Calculated properties

optB88-vdW//r2SCAN+rVV10 gives dichlorobis(cyclopentadienyl)hafnium adsorbed on a full inhibitor layer of (dimethylamino)trimethylsilane (bound by SiMe3(NMe2) + H* → SiC3H9* + C2H7N; 2.8 per nm²), less one molecule per cell, on amorphous SiO2 surface bearing 4.1 OH groups per nm² (in-plane cell area 1.45 nm²) (remark: not checked against measurements; one patch of a glass that a learned potential made; the slab has a lower form) a molecular E_ads, negative for exothermic adsorption of -1.11 eV. optB88-vdW//r2SCAN+rVV10 predicts that methoxo(methyl)bis(methylcyclopentadienyl)hafnium adsorbed on a full inhibitor layer of aniline (bound by aniline → C6H6N* + ½ H2; 2.0 per nm²), less one molecule per cell, on clean (110) facet of W (in-plane cell area 1.48 nm²) (remark: not checked against measurements) has a molecular E_ads, negative for exothermic adsorption of -1.55 eV. rev-vdW-DF2//r2SCAN+rVV10 gives HfCl4 adsorbed on a full inhibitor layer of ethanol (bound by EtOH + OH* → C2H5O* + H2O; 5.9 per nm²) on amorphous HfO2 with 6.7 OH per nm² (1.19 nm² cell) (remark: not checked against measurements; one patch of a glass that a learned potential made) a molecular E_ads, negative for exothermic adsorption of -0.48 eV. optB88-vdW//r2SCAN+rVV10 gives MoOCl4 adsorbed on a full inhibitor layer of ethanol (bound by EtOH → C2H5O* + ½ H2; 6.7 per nm²), less one molecule per cell, on clean (100)-oriented TiN surface (in-plane cell area 1.78 nm²) (remark: not checked against measurements) a molecular E_ads, negative for exothermic adsorption of -2.47 eV. rev-vdW-DF2//r2SCAN+rVV10 gives trihydrido(trimethylamine)aluminium adsorbed on a full inhibitor layer of aniline (bound by aniline → C6H6N* + ½ H2; 1.9 per nm²) on clean (0001) facet of Ru (in-plane cell area 1.57 nm²) (remark: not checked against measurements) a molecular E_ads, negative for exothermic adsorption of -3.23 eV. optB88-vdW//r2SCAN+rVV10 gives HfI4 adsorbed on a full inhibitor layer of pyridine (bound by pyridine → C5H4N* + ½ H2; 4.7 per nm²), less one molecule per cell, on clean (111) facet of Cu (in-plane cell area 1.48 nm²) (remark: not checked against measurements; the inhibitors move aside, over an unknown barrier) a molecular E_ads, negative for exothermic adsorption of -1.22 eV. rev-vdW-DF2//r2SCAN+rVV10 predicts that (diethylamino)trimethylsilane adsorbed on amorphous Si3N4, surface groups: 4.3 NH2/nm² + 4.3 NH/nm² (in-plane cell area 1.16 nm²) (remark: not checked against measurements; one patch of a glass that a learned potential made; the slab has a lower form) has a molecular E_ads, negative for exothermic adsorption of -0.72 eV. rev-vdW-DF2//r2SCAN+rVV10 gives Mo(CO)6 adsorbed on a full inhibitor layer of (dimethylamino)dimethyl(octyl)silane (bound by SiMe2(nOct)(NMe2) + H* → SiC10H23* + C2H7N; 2.7 per nm²) on amorphous Al2O3 surface bearing 7.2 OH groups per nm² (in-plane cell area 1.11 nm²) (remark: not checked against measurements; one patch of a glass that a learned potential made; the slab has a lower form) a molecular E_ads, negative for exothermic adsorption of -0.71 eV.